Simulation summary

BLYP+U+SOC predicts that U₃O₈ [P-31m] has a net magnetic moment μ of 0.1 μB/atom.

PBEsol predicts that the (101) Co₂EuP₂ surface [I4/mmm] (slab thickness = 10.6 Å) has a net magnetic moment μ of 1.4 μB/atom.

PBEsol predicts that the (001) In₆Co₄Ca surface [I-42m] (slab thickness = 14.3 Å) has a net magnetic moment μ of 0.3 μB/atom.

r2SCAN gives ordered Mn₂IrRh₂PtAl₁.₅Ga₀.₅ [Fmm2] a net magnetic moment μ of 1.1 μB/atom.

HSE06 predicts that the (10-10) CeLi₃Sb₂ surface [P-3m1] (slab thickness = 7.9 Å) has a net magnetic moment μ of 0.2 μB/atom.

PBEsol gives the (100) FeRuLaSi₂ surface [I-4m2] (slab thickness = 6.2 Å) a net magnetic moment μ of 0.3 μB/atom.

PBEsol gives the (010) CuNi₃ surface [C2/m] (slab thickness = 6.2 Å) a net magnetic moment μ of 0.5 μB/atom.

MGGAC predicts that CdV₂Br₆ [C2/m] has a net magnetic moment μ of 0.7 μB/atom.

Experiment gives BiMnO3 (phase not stated) a saturation moment per atom of 0.72 μB (polycrystal, bulk). PBEsol predicts that BiMnO3 [Pnma] has a net magnetic moment μ of 0.8 μB/atom.

r2SCAN+rVV10 gives Co₂RuLa [R3m] a net magnetic moment μ of 0.8 μB/atom.

PBEsol predicts that Co₂Ge [Pnma] has a net magnetic moment μ of 0.3 μB/atom.

PBEsol+SOC gives NdP₅ [P2₁/m] a net magnetic moment μ of 0.5 μB/atom.

rev-vdW-DF2 gives Sn₂CuMnS₆ [Pm] a net magnetic moment μ of 0.4 μB/atom.

PBEsol predicts that the (100) PtCo₂W surface [I-4m2] (slab thickness = 3.7 Å) has a net magnetic moment μ of 0.4 μB/atom.

vdW-DF-C09 predicts that the (101) Sn₂Co surface [I4/mcm] (slab thickness = 4.1 Å) has a net magnetic moment μ of 0.2 μB/atom.

MS-PBEl gives Co₃Rh₂ [R-3m] a net magnetic moment μ of 1.4 μB/atom.

TM gives InPt₂Pu₂ [P4/mbm] (remark: not the ground state) a net magnetic moment μ of 2.1 μB/atom.

r2SCAN predicts that Pt₃Pd₅Ru [Imm2] (remark: doubtful) has a net magnetic moment μ of 0.0 μB/atom.

HISS predicts that the (11-20) AuEuAs surface [P6₃/mmc] (slab thickness = 4.4 Å) has a net magnetic moment μ of 2.3 μB/atom.

MS-B86bl gives a 2D sheet of MnC₂O₆ [R-3] (1L nanosheet) a net magnetic moment μ of 0.3 μB/atom.

r2SCAN+rVV10 predicts that the (11-20) MnAgSe₂ surface [P-3m1] (slab thickness = 7.5 Å) has a net magnetic moment μ of 1.0 μB/atom.

MGGAC predicts that YFe2BSi [I4mm] has a net magnetic moment μ of 0.8 μB/atom.

HSE06 predicts that Ba2CoB2O6 [C2/m] (remark: not the ground state) has a net magnetic moment μ of 0.3 μB/atom.

PBEsol gives a (110) film of MnCo2Al (about 10 Å thick, with Sn for the outermost Al) a net magnetic moment μ of 1.0 μB/atom.

BEEF-vdW gives a (100) film of Y2Mo2Ge2C (about 9 Å thick (on the ordered crystal's own axes), with Cr for the outermost Mo) a net magnetic moment μ of 0.5 μB/atom.

v2-sregTM predicts that a (010) thin film of Pt₂Ti (thickness ~8 Å, Ag replacing the outermost Pt atoms) has a net magnetic moment μ of 0.2 μB/atom.

MS-PBEl predicts that a (010) thin film of Sc₆SiSe₅ (~12 Å thick ({110} of the parent cubic lattice), outermost Sc replaced by Fe) has a net magnetic moment μ of 0.5 μB/atom.

HSE06 predicts that Fe5Co3Pt2 [P4/mmm] has a net magnetic moment μ of 2.2 μB/atom.

r2SCAN gives Cd₂Gd [P6/mmm] a net magnetic moment μ of 2.6 μB/atom.

MS-B86bl gives FeTa₅ [P4/mmm] a net magnetic moment μ of 0.1 μB/atom.

HISS gives the (110) NiCo₂B surface [I-4] (slab thickness = 11.8 Å) (remark: doubtful: the cells may differ in a second way, such as a distortion that only some of them made, so their differences needn't come from the stated change) a net magnetic moment μ of 1.0 μB/atom.

r2SCAN+rVV10 gives the (001) surface of NiV2O6 [C2/c] (8.0 Å film) a net magnetic moment μ of 0.2 μB/atom.